First-principles data

Compound & Symmetry & Method & vdW-corrected r2SCAN phonon thermal conductivity κph in the direction of best heat conduction at 300 K [W/(m K)] \\
\hline
2H-SnS2 & P-3m1 & r2SCAN+rVV10 & 16.2 \\
SiTe & Cmc2_1 & r2SCAN+rVV10 & 13.9 \\
2H-WSe2 & - & r2SCAN+D4 & 57.1 \\